| Formula | Symmetry | Functional | Result |
|---|---|---|---|
| Yb2S3 | R-3c | r²SCAN | unscreened Drude plasma energy 0.63 eV; energy of the lowest plasmon mode 18.04 eV; percentage of solar radiation absorbed by an opaque slab 79 %; daylight transmittance of a 10 nm film 86 %; average interband ε₂ between 800 and 2500 nm 9.3 |
| Mg6Cu2In | Immm | r²SCAN | unscreened Drude plasma energy 4.89 eV; lowest of the three principal unscreened plasma energies 4.73 eV; energy of the lowest plasmon mode 11.28 eV; plasmonic figure of merit −ε′/ε″ at 633 nm 1.7; percentage of solar radiation absorbed by an opaque slab 17 %; daylight transmittance of a 10 nm film 21 % |
| TbRhSn | P-62m, no. 189 | r²SCAN | unscreened Drude plasma energy 3.41 eV; lowest of the three principal unscreened plasma energies 2.77 eV; energy of the lowest plasmon mode 14.77 eV; percentage of solar radiation absorbed by an opaque slab 50 %; daylight transmittance of a 10 nm film 23 %; hyperbolic bandwidth 0.00 eV |
| YbHfRh2 | P4/mmm, no. 123 | r²SCAN | unscreened Drude plasma energy 3.94 eV; lowest of the three principal unscreened plasma energies 3.73 eV; energy of the lowest plasmon mode 11.94 eV; plasmonic figure of merit −ε′/ε″ at 633 nm 0.26; percentage of solar radiation absorbed by an opaque slab 41 %; daylight transmittance of a 10 nm film 36 % |
| LaAu8Ga4 | I4/mmm | r²SCAN | unscreened Drude plasma energy 5.41 eV; lowest of the three principal unscreened plasma energies 4.94 eV; energy of the lowest plasmon mode 11.42 eV; plasmonic figure of merit −ε′/ε″ at 633 nm 1.0; percentage of solar radiation absorbed by an opaque slab 27 %; daylight transmittance of a 10 nm film 27 % |
| Er2Ni2In | P4/mbm, no. 127 | r²SCAN | unscreened Drude plasma energy 3.93 eV; lowest of the three principal unscreened plasma energies 3.55 eV; energy of the lowest plasmon mode 14.00 eV; plasmonic figure of merit −ε′/ε″ at 633 nm 0.21; percentage of solar radiation absorbed by an opaque slab 38 %; daylight transmittance of a 10 nm film 26 % |
| LaYIr2Ga2 | P-3m1 | r²SCAN | unscreened Drude plasma energy 4.51 eV; lowest of the three principal unscreened plasma energies 3.59 eV; energy of the lowest plasmon mode 14.40 eV; percentage of solar radiation absorbed by an opaque slab 41 %; daylight transmittance of a 10 nm film 22 %; hyperbolic bandwidth 0.00 eV |
| Nb10Ge6C | P-31m, no. 162 | r²SCAN | unscreened Drude plasma energy 3.32 eV; lowest of the three principal unscreened plasma energies 3.24 eV; energy of the lowest plasmon mode 20.14 eV; plasmonic figure of merit −ε′/ε″ at 633 nm 0.09; percentage of solar radiation absorbed by an opaque slab 42 %; daylight transmittance of a 10 nm film 23 % |
| BaAgIn4 | Cmcm, no. 63 | r²SCAN | unscreened Drude plasma energy 4.35 eV; lowest of the three principal unscreened plasma energies 4.00 eV; energy of the lowest plasmon mode 10.68 eV; plasmonic figure of merit −ε′/ε″ at 633 nm 0.96; percentage of solar radiation absorbed by an opaque slab 27 %; daylight transmittance of a 10 nm film 24 % |
| Cu7Ag | I4/mmm, no. 139 | r²SCAN | unscreened Drude plasma energy 8.93 eV; lowest of the three principal unscreened plasma energies 8.83 eV; plasmonic figure of merit −ε′/ε″ at 633 nm 1.4; percentage of solar radiation absorbed by an opaque slab 18 %; daylight transmittance of a 10 nm film 41 %; average interband ε₂ between 800 and 2500 nm 1.8 |
| Mg5Zn4Al4 | I4/m, no. 87 | r²SCAN | unscreened Drude plasma energy 6.79 eV; lowest of the three principal unscreened plasma energies 6.16 eV; energy of the lowest plasmon mode 12.94 eV; plasmonic figure of merit −ε′/ε″ at 633 nm 1.0; percentage of solar radiation absorbed by an opaque slab 17 %; daylight transmittance of a 10 nm film 12 % |
| Ca3ScAl8 | R3m | r²SCAN | unscreened Drude plasma energy 4.83 eV; lowest of the three principal unscreened plasma energies 4.62 eV; energy of the lowest plasmon mode 13.73 eV; percentage of solar radiation absorbed by an opaque slab 36 %; daylight transmittance of a 10 nm film 18 %; hyperbolic bandwidth 0.00 eV |